Calculated properties

WSeS, sheet
functional: PBE
remark: doubtful
CBM depth below vacuum: 3.8 eV

NaBiSSe (space group R3m), (11-20) surface, 6.2 Å film
functional: revPBE
CBM depth below vacuum: 3.8 eV

zinc-blende AlP (space group F-43m), (110) surface, 5.8 Å film
functional: HSE06
CBM depth below vacuum: 5.0 eV

SnO₂, (001) thin film, about 8 Å thick, with hafnium in place of the outermost tin
functional: PBE0@PBE
CBM depth below vacuum: 2.7 eV

GeBiSbTe₄ (space group R3m), nanosheet, 2 layers thick
functional: rev-vdW-DF2
remark: doubtful
CBM depth below vacuum: 4.4 eV

HfGeO₄ (space group I4̄m2), (100) slab, film thickness 5.7 Å
functional: PBEsol
CBM depth below vacuum: 3.8 eV

tetragonal KHF₂, (100) slab, film thickness 5.6 Å
functional: PBEsol
CBM depth below vacuum: 1.5 eV

GeSb₂Se₂Te₂, neutral Ge vacancy (VGe) in a sheet, cell size N_atoms = 28
functional: PBE
remark: doubtful
CBM depth below vacuum: 5.0 eV

GaSe (space group C2/m), nanosheet, 3 layers thick
functional: r2SCAN
CBM depth below vacuum: 3.8 eV
measured: GaSe (phase not stated): electron affinity 3.35 eV

chalcopyrite CuInSe2 (space group I-42d), (110) surface, 4.2 Å film
functional: PBE
CBM depth below vacuum: 4.1 eV
measured: CuInSe2 (I-42d): electron affinity 4.58 eV

ordered Hf₀.₅Zr₀.₅S₂ (space group C2/m), nanosheet, 2 layers thick
functional: PBE+D3(BJ)
CBM depth below vacuum: 5.3 eV

SrCuP (space group P63/mmc), (11-20) surface, 8.3 Å film
functional: PBE
CBM depth below vacuum: 2.7 eV

CsI₃ (space group Pnma), (010) slab, film thickness 10.2 Å
functional: LDA
CBM depth below vacuum: 4.1 eV

α-AlH₃, (112̄0) slab, film thickness 11.2 Å
functional: revPBE+D3(BJ)
CBM depth below vacuum: 4.9 eV

marcasite-type FeSe2 (space group Pnnm), (010) surface, 17.4 Å film
functional: r2SCAN+rVV10
remark: doubtful
CBM depth below vacuum: 4.9 eV

GaTeCl (space group Pnnm), nanosheet, 2 layers thick
functional: HSE06+D3(BJ)-ATM
CBM depth below vacuum: 4.0 eV

In₃N₂As (space group Imm2), (100) slab, film thickness 7.5 Å
functional: LDA
CBM depth below vacuum: 4.5 eV

AlInAsSb (space group R3m), (112̄0) slab, film thickness 4.4 Å
functional: PBE
CBM depth below vacuum: 3.7 eV

Zn2SSe (space group P3m1), (11-20) surface, 7.8 Å film
functional: HSE06@PBE
CBM depth below vacuum: 3.2 eV

alpha-Pb₃SO₆, nanosheet, 1 layer thick
functional: optB88-vdW
CBM depth below vacuum: 3.3 eV

Ge₃SSeTe (space group P3m1), (112̄0) slab, film thickness 9.9 Å
functional: HSE06
CBM depth below vacuum: 4.0 eV

Ta₂O₅ (space group Cmmm), (010) slab, film thickness 13.0 Å
functional: HSE06@PBE
CBM depth below vacuum: 4.0 eV
measured: Ta2O5 (phase not stated): electron affinity 3.3 eV

Sn₂SiGe₃ (space group Cm), (010) slab, 8.4-Å-thick slab passivated with hydrogen
functional: PBEsol+D3(BJ)
CBM depth below vacuum: 3.6 eV

SnSi2Ge3 (space group I-4m2), (100) surface, 8.1 Å film, hydrogen-capped
functional: HSE06
CBM depth below vacuum: 3.2 eV

VNa₃O₄ (space group I4̄2m), (100) slab, film thickness 5.0 Å
functional: LDA
CBM depth below vacuum: 2.0 eV

W2MoS3Se3 (space group Cm), sheet, 2 layers
functional: PBE+D3(BJ)
remark: doubtful
CBM depth below vacuum: 3.7 eV

monoclinic Ga₂O₃, (110) slab, film thickness 6.0 Å
functional: HSE06@PBE
CBM depth below vacuum: 4.7 eV
measured: Ga2O3 (C2/m): electron affinity 4 eV (approximate)

Sb₂Se₃, nanosheet
functional: r2SCAN
CBM depth below vacuum: 4.4 eV

SnSb2Te4 (space group R-3m), sheet, 1 layer
functional: HSE06
CBM depth below vacuum: 4.2 eV

Pb5Se3Te2 (space group C2/m), (100) surface, 6.4 Å film
functional: vdW-DF
CBM depth below vacuum: 3.7 eV

Ge2SiC3 (space group Cm), (010) surface, 6.4 Å film
functional: SCAN
CBM depth below vacuum: 4.5 eV

baddeleyite-type TiO₂ (space group P2₁/c), (010) slab, film thickness 7.3 Å
functional: PBEsol
CBM depth below vacuum: 3.8 eV
measured: TiO2 (rutile, P42/mnm): electron affinity 3.9 eV (approximate)